First-principles data

gas-phase dissociative ionization e⁻ + AlH(NEtMe2) → AlH⁺ + NEtMe2 + 2 e⁻ | r²SCAN-D4//ωB97X-D3(BJ) (remark: not checked against measurements) | thermochemical threshold energy at 0 K 8.81 eV
gas-phase dissociative electron attachment e⁻ + ZrCpCl → ZrCl + Cp⁻ | B2GP-PLYP-D3(BJ)//ωB97X-D3(BJ) (remark: not checked against measurements; a ground state's spin is unsure) | thermochemical threshold energy at 0 K 3.38 eV